Simulation summary

[r²SCAN] Mg2Cu2In (C2/m): orbital-resolved DOS at EF for Cu 3d (eV⁻¹ per Cu atom) = 0.065, orbital-resolved DOS at EF for In 5s (eV⁻¹ per In atom) = 0.050, orbital-resolved DOS at EF for In 5p (eV⁻¹ per In atom) = 0.47
[HSE] Ra2UO2(PO4)2 (C2/m, #12): calculated smallest direct gap = 4.22 eV, calculated band gap with SOC = 4.04 eV, calculated Eg^dir (with SOC) = 4.08 eV
[r²SCAN+rVV10] TlPdI2Br6 (P1, #1): electron effective mass = 1.70 mₑ
[r²SCAN] Mn8Ga4CN3 (P-3m1): d ln μ/d ln V of the magnetic moment μ = 1.31, B = 86.9 GPa
[r²SCAN] NbRh4Ga5 (P4/mmm, #123): orbital-resolved DOS at EF for Nb 4d (eV⁻¹ per Nb atom) = 0.66, orbital-resolved DOS at EF for Rh 4d (eV⁻¹ per Rh atom) = 0.35, orbital-resolved DOS at EF for Ga 4s (eV⁻¹ per Ga atom) = 0.034, orbital-resolved DOS at EF for Ga 4p (eV⁻¹ per Ga atom) = 0.13
[r²SCAN] Pb5TeO8 (P2_1/c, #14): Te 5p orbital occupancy per atom = 1.3, Te 5p-band center vs. VBM (occupied states) = -5.32 eV, O 2p orbital occupancy per atom = 5.0, O 2p-band center vs. VBM (occupied states) = -2.51 eV
[r²SCAN] Sr2CaMg (I4/mmm, #139) (remark: metallic, and in good metals electrons carry most of the heat): Pugh ratio (K/G) = 1.78, compressional wave velocity = 3.56 km s⁻¹, shear sound velocity = 2.02 km s⁻¹, average sound speed v_avg = 2.24 km s⁻¹, Debye temperature (ΘD) = 190 K, minimum lattice thermal conductivity = 0.34 W m-1 K-1
[r²SCAN+rVV10] LaBiSe (I4/mmm, #139): reflectance dip wavelength = 500 nm, reflectance at the dip minimum = 29 %
[r²SCAN] Pd6Ag5Zn (Cmmm, #65): interband imaginary permittivity ε″ at 3 eV = 10, interband imaginary permittivity ε″ at 5 eV = 4.8
[r²SCAN] CaCoGa3 (I4mm): Co 3d orbital occupancy per atom = 8.0, centre of gravity of the occupied Co 3d states with respect to the Fermi energy = -1.45 eV, Ga 4s orbital occupancy per atom = 1.2, centre of gravity of the occupied Ga 4s states with respect to the Fermi energy = -6.19 eV, Ga 4p orbital occupancy per atom = 2.3, centre of gravity of the occupied Ga 4p states with respect to the Fermi energy = -3.02 eV
[r²SCAN] BaSrAu4 (P6/mmm, #191): plasma frequency = 4.46 eV, Fermi-surface rms average of vF = 8.55 ×10⁵ m/s, interconnect figure of merit ρλ = 21.9 ×10⁻¹⁶ Ω m², plasma frequency along the direction where it is lowest = 3.20 eV, largest principal plasma frequency = 4.97 eV, ρ × λ (best axis) = 17.8 ×10⁻¹⁶ Ω m²
[r²SCAN] MgAu2Al (P4/mmm, #123): unscreened plasma energy of the conduction electrons = 8.50 eV, lowest principal unscreened plasma frequency = 8.29 eV, first (lowest) plasmon energy = 12.52 eV, plasmonic FOM (−Re ε/Im ε) at 633 nm = 1.2, solar energy absorption of an opaque layer = 18 %, light transmittance τv of a 10 nm layer = 16 %